{"formula": "MgV10Cu7", "sg": "Amm2", "case": "(001) surface", "xc": "RPBE", "adsorption energy of whole CO2 in RPBE [eV]": -0.71}
{"formula": "SmNi3Ge3", "sg": "I4/mmm, #139", "case": "(116) facet", "xc": "RPBE", "adsorption energy of whole CO2 in RPBE [eV]": -0.49}
{"formula": "Na2PdPtIn", "sg": "Imm2, #44", "case": "(100) facet", "xc": "RPBE", "adsorption energy of whole CO2 in RPBE [eV]": -0.46}
{"formula": "BaRhPdInPb", "sg": "P4/nmm", "case": "(112) surface", "xc": "RPBE", "adsorption energy of whole CO2 in RPBE [eV]": -0.89}
{"formula": "KBaPt3AuTl2In2", "sg": "Pm", "case": "(11-2) surface", "xc": "RPBE", "adsorption energy of whole CO2 in RPBE [eV]": -0.33}
{"formula": "YPd2Cu6Au4", "sg": "Immm, #71", "case": "(001) facet", "xc": "RPBE", "adsorption energy of whole CO2 in RPBE [eV]": -0.68}